With SevenNet-0 (machine-learned potential), we obtain for Ti4CrFe2Cu [R3m] an enthalpy of formation of -0.29 eV atom⁻¹. With rev-vdW-DF2, we obtain for monoclinic SnGe3Se4 [Pm] an enthalpy of formation of -0.30 eV atom⁻¹.